First-principles data

Formula, System, Theory, Remark, Charge state stable throughout the band gap of amorphous HfO2 [e]
regular O atom (as a self-trapping site) near the interface of amorphous HfO2 on amorphous SiO2, "site with 1 Hf and 1 Si neighbors in amorphous HfO2, 0.3 Å away from interface 1", HISS, one site in one model; shallow levels aren't counted, 0.00